Calculated properties

MACE-MPA-0 (machine-learned potential) gives tetragonal HfW<sub>2</sub>N<sub>3</sub> [I4/mmm] a lowest optical phonon frequency at Γ (imaginary shown as negative) of 45.01 cm^-1.

PBE+D3(BJ) gives hexagonal ordered WS<sub>0.5</sub>Se<sub>1.5</sub> [P-6m2] a lowest optical phonon frequency at Γ (imaginary shown as negative) of 18.13 cm^-1.